First-principles data

- AlN₇Sc₅Y (R3m, no. 160): DFT-PBEsol V/N 11.2 Å³ per atom
- Ca₂PbSe₃ (P3̄m1, no. 164): DFT-r2SCAN V/N 27.4 Å³ per atom
- HgZn3SSe3 (P3m1): DFT-r2SCAN electron effective mass m* 0.10 m_0
- SnPb2O4 (P1), +4.5% biaxial strain in the (001) plane, other dimensions held: DFT-HSE06 theoretical band gap 2.68 eV
- Al₄Cu₂IrPt (Cmm2, no. 35): PET-OMat-S (machine-learned potential) (remark: without LO-TO splitting) highest Γ-point phonon frequency 450 cm⁻¹
- CsPbRbS₄Zn₂ (Cm, no. 8): DFT-PBEsol electron effective mass m* 0.48 m_0
- Br₃Pb (C2/m, no. 12), [100], [010] shear strain component = +3.38%: DFT-HSE06 theoretical band gap 2.82 eV
- 10H-SiC (P3m1), -1% uniaxial strain along [0001]: DFT-r2SCAN strain energy 1.851 meV/atom, uniaxial stress (tension positive) -5.771 GPa
- Pt4AlGa3 (Im-3m): PET-OMat-S (machine-learned potential) ω_max(Γ) of the simulation cell 218.5 cm⁻¹
- AlN₄Sc₂Y (P4mm, no. 99), lattice parameters set to Sc₂InAlN₄ values: HLE17 theoretical direct band gap 0.408 eV
- Al₂As₆GaIn₃ (P3m1, no. 156): DFT-r2SCAN (remark: without LO-TO splitting) highest Γ-point phonon frequency 369 cm⁻¹
- AlGaS₄Zn (I4̄, no. 82): DFT-r2SCAN theoretical direct band gap 3.498 eV